Crystal; Symmetry; System; Functional; Remark; Result; measured
Zn₂SnSiP₄; No. 82; -; r²SCANh; -; calculated E_gap 2.00 eV; -
ZrInBi; P4/nmm; -; r²SCAN+rVV10; -; atomic volume 24.8 Å^3/atom; -
LiF; No. 194; -; r2SCAN; -; calculated E_gap 9.59 eV; LiF (Fm-3m): band gap 13.6 eV (direct, at zone centre)
InTh₅Te₄; No. 10; without spin polarization; r²SCAN+rVV10; -; atomic volume 28.6 Å^3/atom; -
Ga₆Al₇SbAs₁₄; No. 146; without spin polarization; r²SCANh; -; ΔEf -0.47 eV/atom; -
Mn₄GeS₈; No. 22; -; r2SCAN; -; "modulus of rigidity 19 GPa; E-modulus 46 GPa"; -
BiAlWO₆; No. 14; -; r2SCAN; -; ΔEf -2.30 eV/atom; -
Ag₂HgSiSeS₃; No. 8; -; the study of doping limits (r²SCAN, against HSE06's band edges); -; "EC − EF at the n-type doping limit 0.42 eV; VBM-referenced Fermi energy at the hole-doping limit 0.21 eV; higher of the two doping limits, each measured into the gap from its band edge 0.42 eV"; -
Sc₁₆Hf₁₅WN₃₂; No. 166; -; r2SCAN; -; ΔEf -2.06 eV/atom; -
SiTeS; P21/c; -; a fit to the RPA's screening (on r²SCAN's bands); -; inverse screening length 1.18 Å⁻¹; -
NaBiW₂O₈; No. 82; -; r2SCAN; -; "theoretical density 7.61 g/cm³; energy relative to the most stable decomposition products -11 meV atom⁻¹; cohesive energy 5.66 eV/atom"; -
CsRb(SH)(SeH); No. 75; -; r²SCAN+rVV10; -; atomic volume 24.8 Å^3/atom; -
NdNiGe; No. 109; -; PBEsol; -; "modulus of rigidity 38 GPa; E-modulus 102 GPa"; -
SmMgSi; No. 139; element: Mg, temperature: 1200, vacancies: 2; PET-OMat, by classical dynamics; -; "log₁₀ of the magnesium self-diffusion coefficient (or its upper limit) from molecular dynamics with a universal machine-learning potential at 1200 K with 2% of Mg sites vacant -6.14 cm²/s; Arrhenius activation energy of magnesium diffusivity with 2% of magnesium sites unoccupied from MD simulations using a foundation potential 0.41 eV"; -
Sc2Ni2Cu5; C2/m; -; PBEsol; -; atomic volume 13.1 Å^3/atom; -
MgMn2O4; I41/amd; (001) surface, another cut; r2SCAN; may be polar; γ_surf 1.13 J/m²; -